When an Y substitutional on Hf in hafnium oxide [Pca2$_1$, No. 29] (charge 0, spin 1/2, about C1 symmetry, nucleus: Hf with 7 O at 2.02 to 2.22 Å, 2.2 Å from the atom with the most spin) is calculated with DD-PBE0 on HSE06 geometries (remark: a lower, rearranged state exists; the defect's images may have set the spin's place; the electron may be partly the host's own), the Voronoi spin population of the atom is -0.018 electrons.

We ran r2SCAN on HSE06 geometries on a vanadium substitutional on Ga in cubic gallium arsenide (charge -1, spin 3/2, about C3v symmetry, nucleus: Ga with 4 As at 2.44 to 2.47 Å, 3.98 Å from the atom with the most spin, mean of 6 alike) and found that its Voronoi spin population of the atom is 0.012 electrons.

We ran r2SCAN on HSE06 geometries on O in an interstitial position neighboring substitutional Se in diamond cubic silicon (charge +1, spin 1/2, about Cs symmetry, nucleus: Si with 4 Si at 2.35 to 2.36 Å, 5.83 Å from the atom with the most spin, mean of 2 alike) (remark: probably depends on the cell's size) and found that its Voronoi spin population of the atom is 0.008 electrons.

When a Zr substitutional on La neighboring a N substitutional on O in A-type lanthanum oxide (charge +3, spin 1/2, on the O site with 4 La at a mean 2.39 Å, about C1 symmetry, nucleus: La with 7 O at 2.32 to 2.75 Å and 1 N at 3.26 Å, 3.26 Å from the atom with the most spin) is calculated with DD-PBE0 on HSE06 geometries, the Voronoi spin population of the atom is 0.005 electrons.

We ran PBEsol on HSE06 geometries on an Au substitutional on Al in 2H-aluminum nitride (charge +1, spin 3/2, about C3v symmetry, nucleus: Al with 4 N at 1.87 to 1.89 Å, 3.17 Å from the atom with the most spin, mean of 6 alike) and found that its Voronoi spin population of the atom is 0.010 electrons.

We ran hybrid DFT (HSE06) on P on Si's site next to interstitial F in 4H-SiC [P63mc] (4H polytype, charge +1, spin 1/2, on the quasi-cubic site of Si, about C1 symmetry, nucleus: P with 4 C at 1.77 to 1.84 Å, part of the defect, 1.77 Å from the atom with the most spin) (remark: this charge is never the stable one) and found that its Voronoi spin population of the atom is 0.010 electrons, its s-projected spin magnetization within the atom's PAW sphere is -0.002 electrons, its N$_p$↑ − N$_p$↓ in the atom's PAW sphere is -0.013 electrons and its N$_d$↑ − N$_d$↓ in the atom's PAW sphere is 0.017 electrons.

When Ge on Y's site next to a vacancy of Y in cubic Y2O3 [Ia-3] (charge -1, spin 1/2, on the Y site with 6 O at a mean 2.28 Å and the Y site with 6 O at a mean 2.28 Å, about C1 symmetry, nucleus: Y with 6 O at 2.24 to 2.33 Å, 5.05 Å from the atom with the most spin) is calculated with r2SCAN on HSE06 geometries (remark: this charge is never the stable one), the Voronoi spin population of the atom is 0.001 electrons.

When a Ta substitutional on Si in zinc-blende SiGe [F-43m, No. 216] (an ordered alloy, charge -1, spin 1, about Td symmetry, nucleus: Ta with 4 Ge at 2.52 Å, part of the defect and with the most spin) is calculated with hybrid DFT (HSE06), the Voronoi spin population of the atom is 1.414 electrons, the s-projected spin magnetization within the atom's PAW sphere is 0.248 electrons, the N$_p$↑ − N$_p$↓ in the atom's PAW sphere is -0.002 electrons, the N$_d$↑ − N$_d$↓ in the atom's PAW sphere is 1.076 electrons and the f-electron spin density integrated over the atomic PAW sphere is -0.001 electrons.

When a Ni substitutional on Zr in m-zirconia (charge +1, spin 1/2, about C1 symmetry, nucleus: Zr with 7 O at 2.04 to 2.26 Å, 4.23 Å from the atom with the most spin) is calculated with hybrid DFT (HSE06) (remark: a lower, rearranged state exists), the Voronoi spin population of the atom is 0.000 electrons.

When Ir in an interstitial position in corundum (alumina) (charge -2, spin 1/2, about C1 symmetry, nucleus: Ir with 4 Al at 2.21 to 2.53 Å and 4 O at 2.28 to 2.51 Å, part of the defect and with the most spin) is calculated with r2SCAN on HSE06 geometries (remark: a lower, rearranged state exists), the Voronoi spin population of the atom is 0.639 electrons.

When P on In's site next to Si on In's site in zinc-blende InP [F-43m] (charge +2, spin 1/2, about Cs symmetry, nucleus: In with 4 P at 2.54 to 2.62 Å, 2.62 Å from the atom with the most spin, mean of 2 alike) is calculated with hybrid DFT (HSE06), the Voronoi spin population of the atom is 0.004 electrons, the s-projected spin magnetization within the atom's PAW sphere is -0.003 electrons, the N$_p$↑ − N$_p$↓ in the atom's PAW sphere is -0.001 electrons and the N$_d$↑ − N$_d$↓ in the atom's PAW sphere is 0.003 electrons.

When H in an interstitial position neighboring a Ca substitutional on Ga in wurtzite gallium nitride (charge +1, spin 1/2, about C1 symmetry, nucleus: Ga with 4 N at 1.93 to 1.95 Å, 4.69 Å from the atom with the most spin) is calculated with r2SCAN on HSE06 geometries, the Voronoi spin population of the atom is 0.002 electrons.

We ran PBEsol on HSE06 geometries on a Mn substitutional on B in c-boron nitride (charge +1, spin 1/2, about D2d symmetry, nucleus: Mn with 4 N at 1.75 Å, part of the defect and with the most spin) (remark: not a gapped ground state in this method) and found that its Voronoi spin population of the atom is 0.934 electrons.

We ran r2SCAN on HSE06 geometries on substitutional Sn neighboring substitutional O in cubic diamond (carbon) (charge -1, spin 1/2, about C1 symmetry, nucleus: C with 1 O at 1.30 Å and 3 C at 1.50 to 1.55 Å, 3.06 Å from the atom with the most spin) and found that its Voronoi spin population of the atom is 0.037 electrons.

We ran DD-PBE0 on HSE06 geometries on a Cd substitutional on Sn in rutile tin dioxide [P4$_2$/mnm, No. 136] (charge 0, spin 1, about D2h symmetry, nucleus: Sn with 6 O at 2.06 Å, 7.07 Å from the atom with the most spin, mean of 2 alike) and found that its Voronoi spin population of the atom is 0.001 electrons.

When a W substitutional on Hf neighboring a Ga substitutional on Hf in HZO [Pc, No. 7] (polar orthorhombic phase, Hf and Zr in alternate (001) planes, charge -2, spin 3/2, about C1 symmetry, nucleus: W with 6 O at 2.05 to 2.20 Å, part of the defect and with the most spin) is calculated with PBEsol on HSE06 geometries, the Voronoi spin population of the atom is 1.992 electrons.

We ran r2SCAN on HSE06 geometries on a Ru substitutional on Ti in antiferrodistortive strontium titanate (charge +1, spin 3/2, about C1 symmetry, nucleus: Ti with 6 O at 1.87 to 2.04 Å, 3.93 Å from the atom with the most spin, mean of 3 alike) (remark: some of the distortion may be the host's own) and found that its Voronoi spin population of the atom is 0.004 electrons.

We ran DD-PBE0 on HSE06 geometries on a P substitutional on Si neighboring a P substitutional on Si in disilicon dinitride oxide [Cmc2$_1$, No. 36] (charge -1, spin 1/2, about C1 symmetry, nucleus: P with 3 N at 1.53 to 1.69 Å and 1 O at 1.59 Å, part of the defect, 4.84 Å from the atom with the most spin) (remark: this charge is never the stable one) and found that its Voronoi spin population of the atom is 0.000 electrons.

When S on P's site next to a vacancy of Ga in zinc-blende GaP [F-43m] (charge 0, spin 1, about C3v symmetry, nucleus: Ga with 4 P at 2.36 to 2.37 Å, 4.63 Å from the atom with the most spin, mean of 3 alike) is calculated with DD-PBE0 on HSE06 geometries, the Voronoi spin population of the atom is -0.001 electrons.

When Na in an interstitial position neighboring a N substitutional on O in α-quartz silica (charge -1, spin 1/2, about C1 symmetry, nucleus: Si with 4 O at 1.66 to 1.76 Å, with the most spin) is calculated with PBEsol on HSE06 geometries (remark: this charge is never the stable one), the Voronoi spin population of the atom is 0.410 electrons.

We ran hybrid DFT (HSE06) on a Tc substitutional on Ti in rutile titanium dioxide (charge -2, spin 3/2, about Cs symmetry, nucleus: Ti with 6 O at 1.87 to 2.02 Å, 3.56 Å from the atom with the most spin) (remark: this charge is never the stable one) and found that its Voronoi spin population of the atom is 0.103 electrons, its s-projected spin magnetization within the atom's PAW sphere is 0.002 electrons, its N$_p$↑ − N$_p$↓ in the atom's PAW sphere is 0.001 electrons and its N$_d$↑ − N$_d$↓ in the atom's PAW sphere is 0.103 electrons.

We ran hybrid DFT (HSE06) on B on Ge's site next to S on Ge's site in diamond-cubic Ge [Fd-3m] (at the measured lattice, charge 0, spin 1/2, about Cs symmetry, nucleus: Ge with 3 Ge at 2.42 to 2.43 Å, with the most spin) and found that its Voronoi spin population of the atom is 0.466 electrons, its s-projected spin magnetization within the atom's PAW sphere is 0.053 electrons, its N$_p$↑ − N$_p$↓ in the atom's PAW sphere is 0.215 electrons and its N$_d$↑ − N$_d$↓ in the atom's PAW sphere is -0.001 electrons.